the gas-phase ion-pair formation e⁻ + C5F12 → n-C3F7⁻ + C2F5⁺ + e⁻ (parent molecule: perfluoropentane) was studied in PBE0-D3(BJ)//ωB97X-D3(BJ) (remark: not checked against measurements), where its 0 K thermochemical threshold energy equals 10.92 eV.